Crystal & Space group & Case & Functional & Electron affinity χ [eV] \\
\hline
ZnScInSe3 & Cmcm & (011) surface, ending in Zn over 2 Se, from the bulk band edges & HSE06 & 3.22 \\